## trigonal ThNa2N2 (#164)
r²SCAN+rVV10 results
density ρ: 6.51 g/cm³
energy relative to competing phases: 50 meV per atom
cohesive energy per atom: 4.54 eV per atom

## monoclinic Ag3SbS4 (#5), (100) facet
r²SCAN+rVV10 results
ionization potential (IP): 5.80 eV

## CaAl2ThO6 (Pmc21)
HSE06 results
theoretical band-gap energy: 6.41 eV

## hexagonal CuLaSb (#194), (10-14) facet
r2SCAN results
vacuum work function: 3.19 eV

## orthorhombic aluminum antimonate (AlSbO4) (#65)
r2SCAN results
incompressibility: 226 GPa

## LuSc(BO3)2 (R-3)
r2SCAN results
net magnetization: 0.00 μB/atom

## monoclinic Nb2TaRbO8 (#15)
G0W0 from r²SCAN results
quasi-particle gap from single-shot GW: 5.61 eV

## Ta9Nb7C12N6 (P-31m)
r2SCAN results
density ρ: 10.69 g/cm³
energy relative to competing phases: 104 meV per atom
cohesive energy per atom: 7.72 eV per atom
total density of states (TDOS) at EF: 0.22 per eV per atom

## CaAl3SiN5 (P21)
r2SCAN results
average volume per atom: 11.2 Å³/atom

## rhombohedral Os4TaHfSc2 (#166), (10-11) facet
r2SCAN results
vacuum work function: 3.41 eV

## tetragonal vanadium disilicide (VSi2) (#139)
r2SCAN results
density ρ: 4.72 g/cm³
cohesive energy per atom: 5.06 eV per atom
total density of states (TDOS) at EF: 0.378 per eV per atom
measured: VSi2 (hexagonal, P6222): density = 4.5 g/cm³

## tetragonal Pt7ScY2P3 (#119), (116) facet
r2SCAN results
surface energy: 1.28 J m⁻²

## A15 Ta3Si
r2SCAN results
incompressibility: 206 GPa

## cubic GaGe3As4 (#212)
r²SCAN+rVV10 results
average volume per atom: 24.4 Å³/atom

## cubic CdPt (#198), (210) facet
r2SCAN results
surface energy: 0.96 J m⁻²

## rhombohedral ordered Sc0.2Al0.8N (#160)
r2SCAN results
average volume per atom: 10.8 Å³/atom

## monoclinic sodium strontium orthoborate (NaSrBO3) (#14), (001) facet
r2SCAN results
ionization potential (IP): 4.24 eV

## cubic Bi4Cu3La3 (#220)
r²SCAN+rVV10 results
ΔHf: -0.78 eV per atom

## monoclinic ScBiO4 (#13)
r2SCAN results
incompressibility: 135 GPa

## Mg3ZrS4 (P63/mmc)
DD-RSH-CAM with spin-orbit coupling results
theoretical band-gap energy: 0.93 eV

## hexagonal PtMgGe (#189), (30-32) facet
r2SCAN results
surface energy: 1.04 J m⁻²

## Mg2Pt2Ru3IrO16 (Imm2)
r2SCAN results
density ρ: 7.75 g/cm³
energy relative to competing phases: 15 meV per atom
cohesive energy per atom: 4.85 eV per atom

## cubic Sn7Co16Fe7NaP (#216)
r2SCAN results
ΔHf: -0.05 eV per atom

## GdSn3 (Pm-3m)
r2SCAN results
theoretical band-gap energy: 0.00 eV

## tetragonal In2FeCdCu4Te8 (#81)
r2SCAN results
density ρ: 5.96 g/cm³
energy relative to competing phases: 37 meV per atom
cohesive energy per atom: 3.03 eV per atom
total density of states (TDOS) at EF: 0.25 per eV per atom

## trigonal WB2S4 (#156)
HSE06 results
theoretical min. direct gap: 2.67 eV
theoretical band gap with SOC: 1.96 eV

## orthorhombic IrTi2O6 (#51)
r2SCAN results
average volume per atom: 10.5 Å³/atom

## alpha-Fe2O3 (R-3c)
r²SCAN+U results
overpotential for the oxygen evolution reaction (OER): 1.10 V
ΔG_O* − ΔG_OH*: 2.33 eV
ΔG(*OH): 1.59 eV
absolute deviation of ΔG_O − ΔG_OH from 1.6 eV: 0.73 eV

## cubic NiMg3O4 (#221)
r²SCAN+U+rVV10 results
shear modulus G: 131 GPa
E: 316 GPa

## TlSbO2 (C2/c)
HSE06 results
theoretical min. direct gap: 3.13 eV
theoretical band gap with SOC: 2.10 eV

## cubic Al4GaSe4S4 (#216)
r²SCAN+rVV10 results
ΔHf: -0.94 eV per atom

## Li16Zn8Al16Se37S2 (P1)
r²SCAN+rVV10 results
incompressibility: 42 GPa